YFe4As2 in P4_2/mnm, #136, silicon dopant on an arsenic site, on 1 of 8 sublattice sites; SOGGA (remark: doubtful: it includes the strain energy of another functional's geometry); ΔE_sub 0.01 eV
Sn2GeS3Se3 in P3m1, #156, antimony dopant on a selenium site (site 2 of 3), on 1 of 12 sublattice sites; SevenNet-l3i5+D3(BJ) (machine-learned potential); ΔE_sub 0.67 eV
MgRuRhSi in F-43m, Sn substituting for Si, 1 in 8; r²SCAN-L (remark: doubtful: it includes the strain energy of another functional's geometry); ΔE_sub 0.97 eV
MgCdZn4O6 in P3, Al substituting for Zn (site 1 of 2), 1 in 12; HSE (remark: doubtful: it includes the strain energy of another functional's geometry); ΔE_sub -2.76 eV
Mg2Sn2GeO8 in C2/m, #12, silicon dopant on a tin site, on 1 of 4 sublattice sites; OFR2 (remark: doubtful: it includes the strain energy of another functional's geometry); ΔE_sub -3.09 eV
LaIrSbO6 in P312, F substituting for O, 1 in 18; BLYP (remark: doubtful: it includes the strain energy of another functional's geometry); ΔE_sub -0.96 eV
Ta2WN3 in P31m, #157, molybdenum dopant on a tantalum site, on 1 of 12 sublattice sites; PET-OMAD-S (machine-learned potential); ΔE_sub 1.99 eV
Mg2CdHgSe4 in I-42m, Bi substituting for Hg, 1 in 4; AM05 (remark: doubtful: it includes the strain energy of another functional's geometry); ΔE_sub 1.29 eV
YPd5Al2 in Fmmm, #69, tin dopant on an aluminum site, on 1 of 8 sublattice sites; r²SCAN; ΔE_sub 1.50 eV
orthorhombic ZnGeN2, silver dopant on a zinc site, on 1 of 8 sublattice sites; r²SCAN+D3(BJ)-ATM (remark: doubtful: it includes the strain energy of another functional's geometry); ΔE_sub 3.84 eV
W in Pm-3n, Mn substituting for W (12-fold site), 1 in 32; MACE-MPA-0 (machine-learned potential); ΔE_sub 0.05 eV
La2W2O9 in P-1, #2, scandium dopant on a lanthanum site (site 1 of 2), on 1 of 4 sublattice sites; GGA-PBEsol; ΔE_sub 2.02 eV
MgMoN2 in P63/mmc, Er substituting for Mo, 1 in 8; r²SCAN (remark: doubtful); ΔE_sub 2.52 eV
wurtzite ZnO in P6_3mc, #186, rhodium dopant on a zinc site, on 1 of 18 sublattice sites; GGA-PBEsol; ΔE_sub 4.42 eV
In5GaSb6 in Cm, As substituting for Sb (site 4 of 6), 1 in 18; vdW-DF2 (remark: doubtful: it includes the strain energy of another functional's geometry); ΔE_sub -0.10 eV
ZrGe2Si3N8 in Imm2, #44, oxygen dopant on a nitrogen site (next to 1 Ge and 3 Si), on 1 of 16 sublattice sites; r²SCAN; ΔE_sub -0.92 eV